DFT results

Q: What does r2SCAN ΔSCF on HSE06 geometries give for a Si atom (bonded to 3 O at 1.63 to 1.67 Å and 1 Si at 2.48 Å; 1.3 Å from the defect's centre; 5.3 Å into the amorphous SiO2 from the other interface) at an O vacancy (charge 0; 5.1 Å into the amorphous SiO2 from the interface) in a stack of SiO2 on Si3N4 (remark: atoms' shifts narrowly missed their lab check; one small model of the interface; the frozen core made Si's shifts 12% too large in test molecules)?
A: The Si 2p BE shift vs. the same atom without the defect is -0.63 eV.

Q: What does r2SCAN on HSE06 geometries give for Bi at the Y position (Bi_Y) in cubic O₃Y₂ (charge -1, spin 1/2, on the Y site with 6 O at a mean 2.28 Å, about C3 symmetry, nucleus: Bi with 6 O at 2.37 to 2.61 Å, part of the defect and with the most spin) (remark: this charge is never the stable one; the isotropic part lacks core polarization)?
A: The isotropic ²⁰⁹Bi hyperfine coupling a is -1867 MHz and the anisotropic ²⁰⁹Bi hyperfine constant b (A∥ = a + 2b) is 610 MHz.

Q: What does HISS give for Sr at the Al position (Sr_Al) in wurtzite AlN (M_tot = 3 μ_B at q = +2, M_tot = 2 μ_B at q = +1, metastable state at q = +1) (remark: the spin is unsure; this method missed its lab check)?
A: The (+1/+2) defect level above the top of the valence band is 0.68 eV and the (+1/+2) defect level below the bottom of the conduction band is 5.93 eV.

Q: What does DFT-HSE06 give for N on P's site next to O on P's site in zinc-blende GaP [F-43m] (charge 0, spin 1/2, about Cs symmetry, nucleus: O with 3 Ga at 1.98 to 2.00 Å, part of the defect, 3.08 Å from the atom with the most spin)?
A: The site-projected net spin of p character (PAW sphere) is 0.026 electrons.